Computed values

formula & space group & system & functional & remark & result \\
\hline
gas-phase release of a singly charged fluorine cation from BOF⁺ to form BO & - & - & ωB97M-V//ωB97X-D3(BJ) & not checked against measurements & dissociation energy at 0 K 11.50 eV \\
gas-phase release of a singly charged fluorine cation from AlF(NH2)⁺ to form Al(NH2) & - & - & ωB97M-V//ωB97X-D3(BJ) & not checked against measurements & dissociation energy at 0 K 14.70 eV \\
pair of neutral B and I atoms in vacuum & - & lowest-energy state found, with respect to the isolated atoms & scalar-relativistic r2SCAN & not checked against measurements & interaction energy (0.5 Å apart) 600.3 eV; interaction energy (0.6 Å apart) 350.3 eV; interaction energy (0.7 Å apart) 212.4 eV; interaction energy (0.8 Å apart) 135.1 eV; interaction energy (0.9 Å apart) 89.17 eV; interaction energy (1 Å apart) 59.60 eV \\
substitutional fluorine impurity (F_O) in amorphous In-Ga-Zn-O of composition In:Ga:Zn = 5:1:3 & - & original O coordination: 2 Zn at 1.99 and 2.12 Å, 2 In at 2.08 and 2.19 Å, electron chemical potential at the CBM, referred to half a molecule each of F2 and O2 & HSE06 & a learned potential made the glass; not checked against measurements; one site in one model; may include the glass's own relaxation; in a larger cell the conduction band may take its electrons & formation energy (charge -1) 0.57 eV \\
zinc-blende CSi & - & Ni_Si, defects of charge +2 at 1 × 10²⁰ cm⁻³, no scattering by free electrons or holes & r2SCAN + T-matrix and Boltzmann transport & this method missed its lab check on dopants that give free carriers; the defect's scattering is probably a little low; may not be converged in the phonon mesh & lattice thermal conductivity at 200 K 378 W/(m K); lattice thermal conductivity at 400 K 193 W/(m K); lattice thermal conductivity at 600 K 135 W/(m K) \\
baddeleyite-type HfO2 & - & H_i-N_i, total magnetic moment 0 μB for q = 0 and 1 μB for q = -1 & HISS + one-dimensional multiphonon theory with HSE06 coupling & a lower electronic state was found; one charge is never the lowest (negative U); the host also self-traps holes; other routes probably dominate; such values missed their lab check badly, and real capture can be far faster & direct multiphonon capture cross-section at 300 K (hole capture at charge -1) 1.4e-19 cm² \\
a-Si3N4 with 4.3 NH2 sites and 4.3 NH sites per nm² of surface & - & surface N atom (bonded to H and Si, and to C of the adsorbate; 0.4 Å below the adsorbate-free surface's top heavy atom) beside reacted CO (inserted into a surface Si-N bond), θ = 0.86 nm⁻² & r2SCAN ΔSCF on r2SCAN+rVV10 geometries & its lab check passed, but had no case like this; one small patch, and a learned potential made the glass; the surface is metastable, as it has a lower form; other products may be lower & core-level N 1s binding energy (from the vacuum level of the adsorbate-free surface, calibrated to one measured line) 402.71 eV; core-level N 1s binding-energy shift (relative to the substrate's own line) 1.69 eV; initial-state part of the N 1s shift (relative to the substrate's own line) 1.21 eV; final-state (screening) part of the N 1s shift (relative to the substrate's own line) 0.48 eV \\
non-crystalline Si2N2O & - & reaction Si-N + HF → Si-F + H-N of one molecule with one Si-N bond, lowest among the bonds of this kind examined & r2SCAN+rVV10 & barely checked against measurements; a learned potential made the glass; probably about 0.2 eV too low, to judge by coupled cluster on molecules; the molecule may have easier ways to react; the attacked bond doesn't fully break & transition-state energy (relative to the free gas and the empty glass) -0.05 eV \\
Mo & Im-3m & free-standing 0.73 nm thick (111) film, 8 atomic layers, with 5.8 F atoms/nm² adsorbed in an ordered layer on the top face & RPBE on rescaled r2SCAN geometries & this method missed its lab check on elements' work functions & work function (mean of the top and bottom faces) 4.18 eV \\
a (110) superlattice of rock-salt MgO and BeO & - & 1 and 1 cation planes in turn, stress-free, space group P21, pseudocubic axes a ≤ b, single domain at 0 K and fixed strain & r2SCAN+rVV10 with PBEsol's Born charges and ε∞ & not checked against measurements; the rock-salt cell is probably only metastable; r2SCAN+rVV10 misses the rise in permittivity seen in real (Be,Mg)O films & mean static permittivity 7.62; static permittivity normal to the layers 7.67; static permittivity along a 8.19; static permittivity along b 7.17; static permittivity along c 7.51 \\
pristine Ru(0001) & - & surface Ru atom (bonded to 9 Ru, and to 2 O of the adsorbate; 0.1 Å above the adsorbate-free surface's top heavy atom; one of 2 alike) beside reacted O3 (split into 3 × O (on Ru)), θ = 0.99 nm⁻² & PBEsol ΔSCF on r2SCAN+rVV10 geometries & other products may be lower & core-level Ru 3d5/2 binding energy (from the Fermi level, calibrated to one measured line) 280.24 eV; core-level Ru 3d5/2 binding-energy shift (relative to the substrate's own line) 0.25 eV \\
bare (010) face of beta-phase Ga2O3 & - & reaction Ga* + 3 CF3COOH(g) → Ga vacancy holding 3 H + Ga(CF3COO)3(g) at a top Ga atom (originally bonded to 3 O), 1.37 nm² surface cell & HSE06-D3(BJ)//r2SCAN+rVV10 & r2SCAN+rVV10 missed its lab check on which materials etch; the surface is metastable, as it has a lower form & overall reaction energy per atom removed -3.07 eV \\
gas-phase dissociative electron attachment e⁻ + Si(nBu)Cl3 → Si(nBu)Cl2 + Cl⁻ & - & - & r2SCAN-D4//ωB97X-D3(BJ) & not checked against measurements & thermochemical threshold energy at 0 K 1.11 eV \\
amorphous In-Ga-O with In:Ga = 1:1 & - & O atom (bonded to 1 In and 2 Ga; 3.60 Å from the defect) at an O vacancy (charge 0; the missing O was bonded to 2 In and 1 Ga; nearest metals Ga at 1.5 Å, In at 1.7 Å, In at 2.7 Å, Ga at 3.1 Å and Ga at 3.2 Å) & r2SCAN & not checked against measurements; a learned potential made the glass; with the core hole its sign may differ & initial-state O 1s binding-energy shift (relative to its element's mean in the defect-free film) 0.43 eV; initial-state O 1s binding-energy shift (relative to the same atom without the defect) -0.06 eV \\
silicon nitride Si-N scission by HF2⁻ with NH4⁺ (aqueous, cluster model Si(NH2)3-NHSiH3) & - & 3 additional explicit water molecules, 1 M preassociated etchant, associative pathway & ωB97M-V/SMD//B3LYP-D4 & this method missed its lab check; probably overstates the barrier, as another protonated group would leave first; ωB97M-V's Si-N barriers are far below those from measured etch rates & Gibbs energy barrier at 25 °C (largest rise from the reactants or any minimum reached first, even off the path) 42.7 kJ/mol; log10 of the Eyring rate per bond in s⁻¹ (25 °C, 1 mol/L of preassociated etchant) 5.3 \\
monoclinic O2Zr & P21/c, No. 14 & Ti_Zr & r2SCAN with HSE06 band edges & less sure for a partly filled d or f shell; the host's gap may be too narrow; this method missed its lab check & transition level above valence band (0/-1) 4.03 eV; transition level below conduction band (0/-1) 1.18 eV \\